Computed values

hybrid DFT (HSE06) predicts that N_O in tetragonal PTO [#99] (at the 2c position, 2 × Ti at ⟨d⟩ = 1.97 Å) (remark: not checked against measurements) has a maximum stable charge state, q_max of 3 e and a lowest value of q among the stable charge states of -1 e.

ωB97M-V/SMD//B3LYP-D4 predicts that the second intermediate in the aqueous cleavage of the Si-N bond of Si(NH2)3-NHBH2 (a cluster model of SiBN) by HF with H3O⁺ (3 further explicit waters, etchant at 1 mol/L, its parts already together, associative path; at this point: adduct) has a Si(central)–N(leaving) Wiberg index of 0.69, an IAO charge on the central Si atom of 1.76 e, a partial charge on the leaving nitrogen from intrinsic atomic orbital analysis of -0.95 e and a WBI(Si–O, new bond) of 0.71.

rev-vdW-DF2 gives solid Fe(C6H5O)(C5H5) (C6H5O has SMILES [O-]C=C1C=CC=C1) (molecular P212121 phase with a 4-formula-unit primitive cell) (remark: this method missed its lab check on differences between like compounds; probably too high, as the crystal has no thermal expansion or disorder) a molar entropy of sublimation at T = 298 K and p = 1 bar of 205 J/(mol K).

optB88-vdW//rev-vdW-DF2 gives the reaction TaF₅* + AlH₂* → TaF₄* + AlH₂F* on the Al-terminated Al₃Ta(110) surface (remark: this method puts whole depositions too far uphill) a Δ_rE for separately adsorbed species of -0.77 eV.

rev-vdW-DF2 predicts that solid Ta2Br10 (molecular crystal, space group C2/m, 3 formula units per primitive cell) (remark: this method missed its lab check on differences between like compounds; melting and decomposition are ignored; this functional's sublimation energies depend on the pseudopotentials) has a log10 vapour pressure (Pa) at 25 °C of -2.5, a log10 vapour pressure (Pa) at 75 °C of 0.0, a log10 vapour pressure (Pa) at 125 °C of 1.9, a log10 vapour pressure (Pa) at 175 °C of 3.4 and a solid–vapour equilibrium temperature at 1 Torr of 405 K.

B2GP-PLYP-D3(BJ)//ωB97X-D3(BJ) gives gaseous FeI2(CO)3 (name: tricarbonyldiiodoiron) (remark: not checked against measurements; a ground state's spin is unsure) an AEA of 4.15 eV.

scalar-relativistic PBE0 predicts that the B–Fe pair (neutral atoms, isolated) (pair energy minus the sum of the isolated-atom energies, lowest state found) (remark: not checked against measurements) has an E_int at R = 0.8 Å of 48.58 eV, an E_int at R = 0.9 Å of 26.83 eV, an E_int at R = 1 Å of 14.47 eV, an E_int at R = 1.1 Å of 7.396 eV, an E_int at R = 1.2 Å of 3.266 eV and an E_int at R = 1.3 Å of 0.776 eV.

r²SCAN+rVV10 predicts that the reaction Si-O + H2O → Si-OH + H-O of one molecule with one Si-O bond in Si₃₂P₄O₇₄ model of phosphosilicate glass with one phosphorus atom per eight silicon atoms (in the final state, for one site chosen for a low-lying TS (bond length 1.62 Å, attacked Si neighbors: 4 O, leaving O neighbors: 2 Si, Si–O–Si angle: 132°)) (remark: the glass is a bond-switching model) has a partial charge of the attacked silicon from Bader analysis of 3.26 e, a partial charge (Bader) on the leaving O of -1.47 e, a net Bader charge on the reacting molecule's O of -1.47 e and a Bader charge of the transferred hydrogen of 0.68 e.